KLaRbS<sub>2</sub>Te<sub>2</sub>Y [P2/m]
functional: DFT (r2SCAN)
remark: doubtful: the cell and its end members may not have kept one structure
mixing enthalpy with respect to P2/m KRbLaYTe<sub>4</sub> and P2/m KRbLaYS<sub>4</sub>: 42.96 meV atom⁻¹